{"formula": "amorphous In-Ga-Zn oxide (In:Ga:Zn = 1:2:1)", "case": "Ga atom (bonded to 4 O at 1.83 to 1.84 Å), defect-free, quenched sample 6", "xc": "HSE06 on r2SCAN geometries", "remark": "such values missed their lab check; a learned potential made the glass", "⁷¹Ga QCC (C_Q) [MHz]": 17.0}
{"formula": "HfO4Zr", "sg": "Pc", "case": "Si on the Hf site (SiHf), net spin moment: 0 μB for charge 0, 1 μB for charge -1, metastable defect configuration for charge -1", "xc": "DD-r2SCAN", "remark": "it has rearranged away from the named sites; the host also self-traps holes; such values missed their lab check", "PL FWHM (0 K, hole capture, initial charge -1) [eV]": 0.56}
{"formula": "solid Zr(C15H39N4Si3)(Me) (C15H39N4Si3 has SMILES C[Si](C)(C)[N-]CCN(CC[N-][Si](C)(C)C)CC[N-][Si](C)(C)C)", "case": "molecular crystal, space group Pbca, Z = 8", "xc": "rev-vdW-DF2", "remark": "this method missed its lab check on differences between like compounds; this functional's sublimation energies depend on the pseudopotentials", "static energy of sublimation ΔE_sub, phonons and molecular vibrations excluded [kJ/mol]": 123.9, "ΔH_sub(298 K) estimated as ΔE_static − 2RT [kJ/mol]": 118.9, "ΔE (crystal → unrelaxed gas-phase molecules) [kJ/mol]": 132.6, "conformational energy change from the in-crystal to the relaxed gas-phase geometry [kJ/mol]": -8.7}
{"formula": "gaseous CrO2", "case": "name: chromium dioxide", "xc": "G0W0@ωB97X-D3(BJ)//ωB97X-D3(BJ)", "remark": "not checked against measurements", "ionisation energy of occupied level 1, counted from the highest, degenerate levels grouped [eV]": 10.2, "ionisation energy of occupied level 2, counted from the highest, degenerate levels grouped [eV]": 10.9, "ionisation energy of occupied level 3, counted from the highest, degenerate levels grouped [eV]": 11.2, "ionisation energy of occupied level 4, counted from the highest, degenerate levels grouped [eV]": 11.8, "ionisation energy of occupied level 5, counted from the highest, degenerate levels grouped [eV]": 12.3, "ionisation energy of occupied level 6, counted from the highest, degenerate levels grouped [eV]": 13.0}